Task: estimate the RPBE on r2SCAN geometries result for Ga_i in amorphous MoN (geometry-optimized from the largest cavities, site average) (remark: the same calculation in r2SCAN missed its lab check; a learned potential made the glass; single hops understate the barrier to diffusion).
Answer: barrier of the easiest single hop 1.63 eV and solution energy at the easiest hop's saddle (against bulk Ga) 2.33 eV

Task: estimate the r²SCAN result for an O atom (bonded to 3 In; 3.06 Å from the defect) at interstitial H (charge -1; as H on metal; nearest metals In at 1.8 Å, In at 2.2 Å, Zn at 2.4 Å, Ga at 3.1 Å and Ga at 3.3 Å) in amorphous InGaZnO<sub>4</sub> (a-InGaZnO<sub>4</sub>) (remark: not checked against measurements; a learned potential made the glass; usually not the lowest form at this charge; includes a lasting rearrangement of the glass; without the cell's charged background, about 0.2 eV higher per unit of positive charge; with the core hole its sign may differ).
Answer: initial-state O 1s binding-energy shift (relative to its element's mean in the defect-free film) -0.89 eV and initial-state O 1s binding-energy shift (relative to the same atom without the defect) -0.01 eV